Sr2PdPt3 (R-3m) by AM05 (remark: doubtful: it includes the strain energy of another functional's geometry) -> formation energy referenced to the Fd-3m phases of SrPt2 and SrPd2 -4.282 meV per atom